Calculated properties

According to PBEsol with spin-orbit coupling, a monolayer of In2Se3 based on the α-In2Se3 structure (biaxial strain ε = -4%, relaxation started from a polar configuration, tetrahedrally coordinated metal below and octahedrally coordinated metal above) (remark: not checked against measurements; another form is lower than the polar one) has a computed band-gap energy of 0.69 eV. At the LDA level, O-deficient, La-doped monoclinic Hf0.5Zr0.5O2 (P21/c), 6.25% of cation sites holding La and 1.56% of O sites empty for charge neutrality (epitaxially strained to the (111) plane of the polar phase at +1% biaxial strain, in its own lowest-energy orientation, single Hf15Zr15La2O63 SQS) (remark: not checked against measurements) shows a computed band-gap energy (counting any defect levels) of 3.46 eV. At the HSE06 level, polar orthorhombic (Pca21) ZrO2 with Y on 6.25% of the cation sites and compensating vacancies on 1.56% of the O sites, with the dopants filling adjacent cation planes in turn, normal to the polar phase's b axis (stress-free, Zr30Y2O63 cell) (remark: not checked against measurements) shows a computed band-gap energy (counting any defect levels) of 4.98 eV. At the HSE06 on r²SCAN+rVV10 geometries level, wurtzite AlN alloyed with Lu at 16.7% of the cation sites ((0001) film, 0% biaxial strain, one Al40Lu8N48 SQS, lowest-barrier unconstrained switching path found, 48 f.u.) shows a computed band-gap energy (at the transition state) of 4.32 eV. According to HSE06 on r²SCAN+rVV10 geometries, polar orthorhombic Hf0.5Zr0.5O2 with Ge substituting for 6.25% of the cations ((111) thin film, in-plane biaxial strain 0%, one Hf15Zr15Ge2O64 quasirandom supercell, homogeneous ferroelectric switching along the polar/spacer layer-exchange path) (remark: another path to the same state is lower) has a computed band-gap energy (at the transition state) of 5.81 eV. At the HSE06 on r²SCAN+rVV10 geometries level, tetragonal (P42/nmc) Hf0.5Zr0.5O2 doped with 9.38 at.% Ce (cation basis) (fully relaxed Zr15Hf14Ce3O64 supercell, one special quasi-random structure) (remark: not checked against measurements) shows a computed band-gap energy (counting any defect levels) of 4.12 eV. At the r²SCAN+rVV10 level, m-phase ZrO2 (P21/c) with a silicon content of 6.25% of all cations (epitaxially strained to the (001) plane of the polar phase at -1% biaxial strain, in its own lowest-energy orientation, single Zr30Si2O64 SQS) (remark: not checked against measurements; the monoclinic phase is strongly distorted) shows a computed band-gap energy (counting any defect levels) of 4.41 eV. At the HSE06 level, polar orthorhombic (Pca21) ZrO2 with Al on 6.25% of the cation sites, Si on 3.12% of the cation sites and compensating vacancies on 1.56% of the O sites (stress-free, one quasi-random Zr29Al2SiO63 cell) (remark: not checked against measurements; the polar phase is strongly distorted) shows a computed band-gap energy (counting any defect levels) of 5.24 eV. At the DD-PBE0 on r²SCAN+rVV10 geometries level, rs-MgO (16-f.u. supercell, 4 Mg replaced with Be) ((001) film in coherent epitaxy on NbN, one quasi-random atomic arrangement of symmetry P1) (remark: not checked against measurements; the rock-salt cell is far from its ideal form) shows a computed band-gap energy of 7.44 eV. According to LDA, Ga-substituted rutile TiO2 (8-f.u. supercell, 2 Ga_Ti, 1 oxygen vacancy) (lowest-energy arrangement considered, 0% biaxial epitaxial strain, (110) film, space group Cm, No. 8) (remark: not checked against measurements; for one orientation of the dopants) has a computed band-gap energy of 2.03 eV. According to optB88-vdW//rev-vdW-DF2, PdBr2 (C2/c) (remark: has imaginary modes; on a k-mesh that can miss the band edges) has a computed band-gap energy of 0.57 eV. At the PBEsol level, wurtzite Al0.83Sc0.17N with Lu on 12.5% of the cation sites (stress-free, one quasi-random Al34Sc8Lu6N48 cell) (remark: the same calculation in HSE06 missed its lab check) shows a computed band-gap energy (counting any defect levels) of 3.37 eV. According to HSE06, wz-AlN:Zn,Zr with 4.17% Zn and 4.17% Zr as percentages of all cation sites (fully relaxed Al44Zn2Zr2N48 supercell, one special quasi-random structure) (remark: this method missed its lab check) has a computed band-gap energy (counting any defect levels) of 4.89 eV. According to HSE06 on r²SCAN+rVV10 geometries, wurtzite Al0.67Sc0.33N with Ga on 16.7% of the cation sites ((0001) film at -2% biaxial strain, one quasi-random Al24Sc16Ga8N48 cell, uniform polarization reversal through the layered hexagonal structure) has a computed band-gap energy (at the transition state) of 2.86 eV. At the PBEsol level, O-deficient, La-doped monoclinic ZrO2 (P21/c), 6.25% of cation sites holding La and 1.56% of O sites empty for charge neutrality (epitaxially strained to the (111) plane of the polar phase at +1% biaxial strain, in its own lowest-energy orientation, single Zr30La2O63 SQS) (remark: not checked against measurements) shows a computed band-gap energy (counting any defect levels) of 3.48 eV. At the DD-PBE0 on r²SCAN+rVV10 geometries level, anatase TiO2 with 1 Hf for Ti in 8 formula units (stress-free, space group P-42m) (remark: not checked against measurements) shows a computed band-gap energy of 3.58 eV. At the HSE06 on r²SCAN+rVV10 geometries level, wurtzite GaN with Mg on 8.33% of the cation sites and Ti on 8.33% of the cation sites ((0001) film at -2% biaxial strain, one quasi-random Ga40Mg4Ti4N48 cell) (remark: this method missed its lab check) shows a computed band-gap energy (counting any defect levels) of 2.86 eV. According to HSE06 on r²SCAN+rVV10 geometries, O-deficient, Sr-doped monoclinic ZrO2 (P21/c), 6.25% of cation sites holding Sr and 3.12% of O sites empty for charge neutrality (epitaxially strained to the (001) plane of the polar phase at -2% biaxial strain, in its own lowest-energy orientation, single Zr30Sr2O62 SQS) (remark: not checked against measurements) has a computed band-gap energy (counting any defect levels) of 5.00 eV. According to HSE06 on r²SCAN+rVV10 geometries, polar orthorhombic (Pca21) ZrO2 with Ge on 6.25% of the cation sites ((001) film at +1% biaxial strain, one quasi-random Zr30Ge2O64 cell, uniform polarization reversal through the tetragonal structure) (remark: the tetragonal structure is distorted) has a computed band-gap energy (at the transition state) of 5.62 eV. At the PBEsol level, halite-type GaN with erbium replacing 50% of the host cations (fully relaxed Ga24Er24N48 supercell, one special quasi-random structure) (remark: the same calculation in HSE06 missed its lab check; 4f levels left out) shows a computed band-gap energy (counting any defect levels) of 1.24 eV. According to LDA, wurtzite AlN with Sc on 41.7% of the cation sites ((0001) film at +2% biaxial strain, one quasi-random Al28Sc20N48 cell) (remark: the same calculation in HSE06 missed its lab check) has a computed band-gap energy (counting any defect levels) of 1.88 eV. At the HSE06 on r²SCAN+rVV10 geometries level, w-GaN:Sc with Sc at 16.7% of cation sites, filling adjacent (0001) cation layers successively (free of stress, Ga40Sc8N48 per cell, coherent 180° polarization switching through the hexagonal layered form) shows a computed band-gap energy (at the transition state) of 2.50 eV. According to HSE06 on r²SCAN+rVV10 geometries, polar orthorhombic (Pca21) ZrO2 with Y on 3.12% of the cation sites and Nb on 3.12% of the cation sites (stress-free, one quasi-random Zr30YNbO64 cell, uniform polarization reversal through the tetragonal structure) has a computed band-gap energy (at the transition state) of 4.86 eV. According to HSE06 on r²SCAN+rVV10 geometries, perovskite SrTiO3 with 1 Zr for Ti in 4 formula units ((111) film at 0% biaxial strain, space group P1) (remark: not checked against measurements; for one orientation of the dopants) has a computed band-gap energy of 3.75 eV.